Calculated properties

crystal	symmetry	case	method	remark	result
Mg2HgSeTe2	P3m1, no. 156	ε_biax = +1.2% in the (0001) plane	HSE06@PBE	-	calculated bandgap energy 1.16 eV
NiPtGe	Pm, no. 6	-	PBEsol	-	shortest bond length from Pt to its first coordination sphere 2.405 Å; first-shell Pt bond distance (max.) 2.990 Å
α-LiFeO2-type lithium indium oxide	-	ε_biax = +2.4% in the (100) plane	PET-OMat-S (machine-learned potential)	-	E(ε) − E(0) 4.920 meV per atom; mean in-plane normal stress in the tension-positive convention 2.798 GPa
GeSnO3	Pm-3m, no. 221	-	SevenNet-l3i5 (machine-learned potential)	-	mean atomic volume 13.1 Å^3/atom
AgAl	Pmmn	+2.4% biaxial strain in the (010) plane, other dimensions held	PET-MAD-S 1.6 (machine-learned potential)	-	lowest optical phonon frequency at Γ (imaginary shown as negative) 84.90 cm-1
ordered W0.5Mo0.5O3	Amm2, no. 38	uniaxial [010] strain of +1.5%	PBE	-	calculated bandgap energy 1.50 eV
In2AlAs2Sb	P3m1	-0.8% biaxial strain in the (0001) plane	r2SCAN	-	mean atomic volume 28.3 Å^3/atom
α-cobalt	P6_3/mmc, no. 194	-	AM05	doubtful	average vF 3.468 10⁵ m/s
HfGeSi4N8	Pm, no. 6	ε_biax = +1.2% in the (001) plane	PBEsol	-	calculated bandgap energy 2.91 eV
SnSrLi2S4	I-42m, no. 121	uniaxial [100] strain of -1.2%	PBE	doubtful	average electron effective mass 0.65 m₀
L10 MnIr	-	(110) in-plane biaxial strain of +2.4%, no out-of-plane cell relaxation	PBE	-	mean density of states in a window of roughly ±0.4 eV centred on EF 1.146 states/eV per atom; largest local magnetic moment (spin contribution) 2.642 μ_B; E(ε) − E(0) 22.54 meV per atom; mean in-plane normal stress in the tension-positive convention 10.77 GPa
AlFeBi2O6	R3, no. 146	uniaxial [0001] strain of +3%	LDA+U	-	largest local magnetic moment (spin contribution) 4.188 μ_B